At the LAK ΔSCF on r2SCAN geometries level, an O atom (neighbours Ga at 1.82 Å (which has 4 O), In at 2.10 Å (5 O), In at 2.13 Å (6 O)) in amorphous InGaZnO₄ with a low mass density of 4.75 g cm⁻³ (undefected host, quenched structure no. 2) (remark: not checked against measurements; a learned potential made the glass) shows a core-level O 1s binding-energy shift (relative to its element's mean in the defect-free film) of -0.17 eV.